| compound | system | method | remark | core-level Ru 3d5/2 binding-energy shift (relative to the substrate's own line) [eV] |
|---|---|---|---|---|
| pristine RuAl(110) | Ru atom (bonded to 7 C, and to 2 Al and 2 Ru of the surface) of intact adsorbed Ru(EtCp)2, coverage 1.00 per nm² | RPBE ΔSCF on r2SCAN+rVV10 geometries | its lab check passed, but had no case like this; partly dissociated, with a bond stretched by over 18%; at best metastable, as a reacted form is lower; less sure for a transition metal in a compound | 0.96 |